First-principles data

We ran hybrid DFT (HSE06) on Zn4PdAg3Ba2 in C222 (remark: doubtful: a label or description may not fit the structure that was computed) and found that its excess enthalpy over a mechanical mixture of I4/mmm BaAg2Zn2 and I4/mmm BaPd2Zn2 is 6.383 meV per atom.
When Zn2PdAgBa in F222 is calculated with hybrid DFT (HSE06) (remark: doubtful: a label or description may not fit the structure that was computed), the excess enthalpy over a mechanical mixture of I4/mmm BaAg2Zn2 and I4/mmm BaPd2Zn2 is 19.75 meV per atom.